Calculated properties

crystal	system	method	remark	mean surface M–(μ_3-O) bond distance [Å]	mean QTAIM charge of surface O with 3 nearest-neighbour cations [e]	mean surface M–(μ_4-O) bond distance [Å]	mean QTAIM charge of surface O with 4 nearest-neighbour cations [e]
a free-standing (111) film of 2 cation layers cut from monoclinic (P21/c) ZrO2	with 4 × (O replaced by 2 F) on each face per 49 Å² cell	r2SCAN+rVV10	not checked against measurements	2.09	-1.29	2.23	-1.35